Computed values

Within r²SCAN, Sc2SnP (R-3m) is found to have a nearest neighbours (Sc–P) of 2.59 Å and a nearest neighbours (Sc–Sn) of 3.07 Å.